First-principles data

| formula | case | method | remark | result |
|---|---|---|---|---|
| Si(100)-(2×1), with one Cl on each dimer atom | etch step FNO(g) → F (held as an anion, near the surface but with no covalent bond to it) + NO (near the surface, with no covalent bond to it), with none of the surface's bonds parted, where the NO is held as a cation (the first reaction of FNO near the Si-Si back bond of (*Si)2(*SiCl)SiCl), 1.18 nm² cell | r²SCAN+rVV10 | not checked against measurements | adsorption energy ΔE$_{ads}$ of the unreacted species (more negative = more strongly bound) -0.21 eV; energy change on forming the product from the separated reactants -0.26 eV |
| (101)-oriented alpha-cristobalite SiO$_2$ with a silanol number of 4.9 OH/nm2 (all single silanols) | reaction O-BCl2* + H2O2 → O-BCl(OOH)* + HCl (co-reactant's ligand exchange; following O-H* + BCl3 → O-BCl2* + HCl; the grafted B is bonded to one O of the surface), 1.63 nm² cell | HSE06-D3(BJ)//r²SCAN+rVV10 with a CCSD(T) cluster correction | not checked against measurements | binding energy of the reactant to the surface (negative if bound) -0.77 eV; energy of reaction ΔE$_r$ (reactants and products both separated) -0.44 eV; net energy change for adsorption plus surface reaction, starting from separated reactants and excluding product desorption -0.87 eV; volatile by-product desorption energy 0.43 eV |
| a-Si$_3$N$_4$ with 4.3 NH$_2$/nm² and 4.3 NH/nm² | etch step (*N)2(*NH)SiF + HF(g) → (*N)2SiF2 + *NH2 (HF breaking the Si-N back bond (to *NH)), at the Si that starts bonded to F at 1.61, N at 1.70, N at 1.78 and N at 1.82 Å, whose 1.70 Å bond breaks, 1.16 nm² cell | rev-vdW-DF2//r²SCAN+rVV10 | not checked against measurements; a proton is already shared or passed in the adsorbed state; one patch of a glass that a learned potential made; one site of one small amorphous model; the surface is metastable, as it has a lower form | adsorption energy ΔE$_{ads}$ of the unreacted species (more negative = more strongly bound) -0.78 eV |